ordered Ga₀.₄Sc₀.₆N (R3m); r²SCAN; V/N 13.2 Å³/atom
ordered Hf₂In₀.₅Ga₀.₅C (P-6m2); PBEsol; V/N 16.6 Å³/atom